{"compound": "VMoCu10", "space_group": "#12", "method": "DFT (PBEsol)", "calculated energy band gap [eV]": 0.00}
{"compound": "Hf3ZrBi2As2", "space_group": "#156", "system": "(11-20) surface, 3.9 Å film", "method": "WC", "calculated energy band gap [eV]": 0.00}
{"compound": "Y8Sn5Bi", "space_group": "I-4", "method": "r2SCAN meta-GGA", "density of electronic states g(E) within roughly 0.4 eV on either side of the Fermi level [states/eV per atom]": 0.653}
{"compound": "Nb5Mn4Ru", "space_group": "#123", "system": "(110) surface, 4.3 Å film", "method": "DFT (PBEsol)", "WF [eV]": 4.41}